First-principles data

crystal, space group, system, theory, remark, result
"pyrrole adsorbed on Si(100)-(2×1), with one H on each dimer atom", -, "coverage 0.85 × 10¹⁴ cm⁻², molecular state", ωB97M-V//r2SCAN+rVV10, not checked against measurements, adsorption energy (negative if bound) -0.34 eV
gas-phase dissociative electron attachment e⁻ + CF3COMe → CF3CO⁻ + CH3, -, "parent molecule: 1,1,1-trifluoroacetone", B2GP-PLYP-D3(BJ)//ωB97X-D3(BJ), not checked against measurements, thermochemical threshold energy at 0 K 2.25 eV
gas-phase reaction Sb(SiMe3)3 + HF → Sb(SiMe3)2F + SiHMe3, -, -, ωB97M(2)//PBE0-D3(BJ), not checked against measurements; the barrier from the reactants' complex may be much higher, "activation enthalpy at 298 K (one step, from separated reactants) 197.7 kJ/mol"
2H-MoSe2, P63/mmc, P on Mo's site, DD-RSH-CAM, a charge may not be stable; this method missed its lab check on levels, zero phonon line (electron capture at charge 0) 0.91 eV; relaxation energy (electron capture at charge 0) 0.05 eV; emission peak if radiative (electron capture at charge 0) 0.86 eV; emission width at 300 K (electron capture at charge 0) 0.12 eV